DFT results

Q: What does DFT-r2SCAN give for a Ga atom (bonded to 5 O; 3.35 Å from the defect) at an O vacancy holding two H (charge +2; as one H on metal and a hydroxyl; the missing O was bonded to 2 In and 2 Ga; nearest metals Ga at 1.8 Å, Ga at 2.2 Å, In at 2.4 Å, In at 2.5 Å and Zn at 3.5 Å) in amorphous In-Ga-Zn oxide (In:Ga:Zn = 4:2:3) (remark: such values missed their lab check; a learned potential made the glass)?
A: The ⁷¹Ga quadrupolar coupling constant C_Q is -17.3 MHz and the EFG asymmetry parameter η is 0.70.

Task: estimate the HSE06 on r2SCAN geometries result for a Ga atom (neighbours O at 1.82, 1.84, 1.84 and 1.90 Å; nearest metal In at 3.01 Å; 2.5 Å from the defect) at interstitial H (charge +1; as a hydroxyl; nearest metals Ga at 2.5 Å, Zn at 2.5 Å, Zn at 2.7 Å, Ga at 2.8 Å and Ga at 3.0 Å) in am-InGaZnO4 (remark: such values missed their lab check; a learned potential made the glass; includes a lasting rearrangement of the glass).
Answer: ⁷¹Ga quadrupolar coupling constant C_Q 10.1 MHz and EFG asymmetry parameter η 0.40

Task: estimate the LAK on r2SCAN geometries result for a Ga atom (bonded to 4 O; 3.73 Å from the defect) at an O vacancy (charge +2; the missing O was bonded to 1 In, 1 Ga and 2 Zn; nearest metals Ga at 2.0 Å, Zn at 2.1 Å, Zn at 2.6 Å, In at 2.7 Å and Zn at 3.2 Å) in amorphous In-Ga-Zn oxide (In:Ga:Zn = 1:1:4) (remark: such values missed their lab check; a learned potential made the glass; includes a lasting rearrangement of the glass).
Answer: ⁷¹Ga quadrupolar coupling constant C_Q 9.3 MHz

Q: What does LAK on r2SCAN geometries give for a Ga atom (bonded to 4 O; 3.78 Å from the defect) at an O vacancy holding two H (charge +2; as one H on metal and a hydroxyl; the missing O was bonded to 2 Ga and 1 Zn; nearest metals Ga at 1.8 Å, Ga at 1.9 Å, Zn at 2.3 Å, Zn at 2.7 Å and Zn at 3.6 Å) in gallium zinc oxide (amorphous, 1 Ga per 2 Zn) (remark: such values missed their lab check; a learned potential made the glass; the sign means little, as η is near 1)?
A: The ⁷¹Ga quadrupolar coupling constant C_Q is 13.8 MHz.